{"formula": "TiHfCN", "sg": "Pmm2", "case": "Bi substituting for Ti (next to 2 C and 4 N), 1 in 8", "xc": "r2SCAN+SOC", "remark": "doubtful: it includes the strain energy of another functional's geometry", "substitution energy E_sub [eV]": 7.86}
{"formula": "YWO4 (0 1 0)", "sg": "Cmmm, #65", "case": "13.8 Å film", "xc": "HSE06", "calculated band-gap energy [eV]": 0.00}
{"formula": "Ta3Ni", "sg": "Pm-3n, #223", "xc": "SOGGA", "volume [A^3/atom]": 15.9}
{"formula": "CoAlCl6", "case": "neutral Va_Co defect in a sheet, 32-atom cell", "xc": "HISS", "calculated maximum gap around the Fermi energy [eV]": 2.966, "calculated HOMO-LUMO gap [eV]": 0.345, "net spin magnetisation per cell [μB]": 3, "maximum local spin moment [μB]": 0.368}